rev-vdW-DF2 run on an adlayer of acac on Si-terminated MnP-type RhSi(011) (axes b < a < c), 1.58 nm² cell, acac: acetylacetonate (remark: not checked against measurements; the surface itself rearranges) finished: average formation energy per adsorbate at a coverage of 5.1 nm⁻², relative to gas-phase CH4, H2O and H2 = 4.63 eV
HSE06 run on cubic AuLiMgSn (F-43m, No. 216), relaxed using the r2SCAN functional (remark: the lattice has imaginary phonons at 295 K in one or more functionals) finished: ⟨vF⟩ = 10.4 ×10⁵ m/s
LC-ωPBE-D3(BJ)/SMD//B3LYP-D4 run on SiF3-N(SiH3)2 + 2 HF reaction in water (Si–N cleavage, silicon nitride cluster model), microsolvated by 3 additional H2O, c(preassociated etchant) = 1 mol/L, associative path (remark: this method missed its lab check) finished: ΔG(INT3, adduct) vs. separated reactants at 25 °C = -22.5 kJ mol⁻¹, Gibbs energy of the fourth transition state relative to the separated reactants (Si-N breaks and 2 H transfers, 25 °C) = 5.3 kJ/mol, Gibbs free energy change from the separated reactants to the product complex at 25 °C = -52.6 kJ mol⁻¹
HSE06 on r²SCAN geometries run on amorphous In-Ga-Zn oxide (In:Ga:Zn = 2:2:1), Ga atom (bonded to 4 O at 1.83 to 1.86 Å), defect-free, quenched sample 1 (remark: such values missed their lab check; a learned potential made the glass) finished: ⁷¹Ga quadrupole coupling C_Q (eQV_zz/h) = -13.8 MHz
HSE06 ΔSCF on r²SCAN+rVV10 geometries run on bare alpha-Al2O3 (0001), surface O atom (bonded to 3 Al, and to Zn of the adsorbate; 0.1 Å below the adsorbate-free surface's top heavy atom; one of 2 alike) beside reacted ZnMe2 (split into CH3Zn (on O) and CH3 (on Al)), at a coverage of 0.73/nm² (remark: its lab check passed, but had no case like this; other products may be lower) finished: O 1s core-electron binding energy (CEBE) from the adsorbate-free substrate's vacuum level on a scale anchored to one measured line = 535.34 eV, ΔEB(O 1s) relative to the substrate line = 0.10 eV
r2SCAN run on W_i in amorphous Ir45Ta55, seeded in the largest open-volume sites and relaxed, site-averaged (remark: this method missed its lab check; a learned potential made the glass; single hops understate the barrier to diffusion) finished: migration barrier of the lowest-energy single hop, relative to its starting site = 1.62 eV
transition-state theory on ωB97M(2)//PBE0-D3(BJ) run on gas-phase reaction ZnH(OEt) → Zn + EtOH (remark: not checked against measurements) finished: common logarithm of the unimolecular rate coefficient in the high-pressure limit (s⁻¹), 200 °C = -16.3, common logarithm of the unimolecular rate coefficient in the high-pressure limit (s⁻¹), 300 °C = -11.0, common logarithm of the unimolecular rate coefficient in the high-pressure limit (s⁻¹), 400 °C = -7.3
ωB97M-V//ωB97X-D3(BJ) run on gas-phase dissociation SnCl2(OMe2)⁺ → SnCl(OMe2) + Cl⁺ (remark: not checked against measurements) finished: energy of dissociation at 0 K = 8.39 eV